First-principles data

Q: What does PBE give for SnSi4C5 (space group R3m) (9 GPa)?
A: The volume change is -4.286 %.